Simulation summary

According to r²SCAN, a tin-for-germanium substitution in monoclinic Mg₂Ge₂PAs₃ (space group C2) (1 of 8 replaced) has an a-axis lattice constant of 12.51 Å, a b-axis length of 5.950 Å, a cell length c of 5.910 Å, a doped-site bond distance d_avg, averaged over the 4 nearest neighbours of 2.575 Å and a relative change in mean atomic volume of 1.510 %. At the r²SCAN level, hexagonal IrZrAs (space group P6̄m2) shows an a-axis lattice constant of 4.337 Å, a cell length c of 3.084 Å, a ρ of 11.85 g/cm3, a mean NN distance of 2.649 Å and a minimum interatomic distance of 2.504 Å. At the PBEsol level, a boron-for-aluminum substitution (site 1 of 3) in rhombohedral Al₅GaN₅P (space group R3) (1 of 10 replaced) shows an a-axis lattice constant of 5.540 Å, a cell length c of 15.60 Å, a doped-site bond distance d_avg, averaged over the 3 nearest neighbours of 1.669 Å and a relative change in mean atomic volume of -3.661 %. At the r²SCAN level, a silicon-for-germanium substitution in monoclinic ZrGeO₄ (space group C2/c) (1 of 4 replaced) shows an a-axis lattice constant of 6.853 Å, a b-axis length of 10.58 Å, a cell length c of 4.846 Å, a doped-site bond distance d_avg, averaged over the 4 nearest neighbours of 1.665 Å and a relative change in mean atomic volume of -1.460 %.